At the MACE-MPA-0 (machine-learned potential) level, YS$_2$ (space group P4$_2$/mnm, tetragonal) (remark: without LO-TO splitting) shows an ω$_{max}$(Γ) of 322 1/cm.
According to MACE-MPA-0 (machine-learned potential), Ta$_{12}$Os$_3$Ir (space group I4/mmm, tetragonal) (remark: without LO-TO splitting) has an ω$_{max}$(Γ) of 193 1/cm.
According to r2SCAN+D3(BJ), C8H6S2 (space group P21/c) (+3.6% shear strain between [001] and [010]) (remark: without LO-TO splitting) has an ω$_{max}$(Γ) of 3247 1/cm.
According to MACE-MPA-0 (machine-learned potential), MnGe$_3$Te$_4$ (space group R$\bar{3}$m, rhombohedral) (remark: without LO-TO splitting) has an ω$_{max}$(Γ) of 161 1/cm.
At the HSE06+D3(BJ) level, C$_{20}$H$_{28}$Cl$_2$O$_4$ (space group P2$_1$/c, monoclinic) (remark: without LO-TO splitting) shows an ω$_{max}$(Γ) of 3241 1/cm.
According to PET-OMAD-S (machine-learned potential), B$_3$Al$_4$As$_6$Bi (space group Imm2, orthorhombic) (remark: without LO-TO splitting) has an ω$_{max}$(Γ) of 595 1/cm.
According to r2SCAN+rVV10, CSe2 (space group P42/mnm) (at 6 GPa) (remark: without LO-TO splitting) has an ω$_{max}$(Γ) of 1303 1/cm.
At the GGA-PBEsol level, Ca$_3$Al$_2$O$_6$ (space group I4/mmm, tetragonal) (remark: without LO-TO splitting) shows an ω$_{max}$(Γ) of 760 1/cm.
According to PET-MAD-S 1.6 (machine-learned potential), Ga$_4$SbBi$_3$ (space group R3m, rhombohedral) (remark: without LO-TO splitting) has an ω$_{max}$(Γ) of 205 1/cm.
At the r2SCAN+D3(BJ) level, ZnAs2Te (space group R3m) (remark: without LO-TO splitting) shows an ω$_{max}$(Γ) of 262 1/cm.
According to SevenNet-0 (machine-learned potential), Sn3Ge4Si3 (space group Imm2) (remark: without LO-TO splitting) has an ω$_{max}$(Γ) of 343 1/cm.
According to PET-OMat-S (machine-learned potential), PtCo$_3$Ge$_2$ (space group P$\bar{6}$m2, hexagonal) (remark: without LO-TO splitting) has an ω$_{max}$(Γ) of 279 1/cm.
According to EAM (force field), CoPt$_2$Pd$_5$ (space group I4/mmm, tetragonal) (remark: without LO-TO splitting) has an ω$_{max}$(Γ) of 223 1/cm.
At the MACE-MPA-0 (machine-learned potential) level, PbZn$_3$S$_2$Se$_2$ (space group Cmm2, orthorhombic) (remark: without LO-TO splitting) shows an ω$_{max}$(Γ) of 275 1/cm.
According to SevenNet-l3i5 (machine-learned potential), Fe$_2$Al$_3$Sn (space group Fd$\bar{3}$m, cubic) (remark: without LO-TO splitting) has an ω$_{max}$(Γ) of 345 1/cm.
At the AM05 level, ZnLuAlSe$_4$ (space group I$\bar{4}$, tetragonal) (remark: without LO-TO splitting) shows an ω$_{max}$(Γ) of 370 1/cm.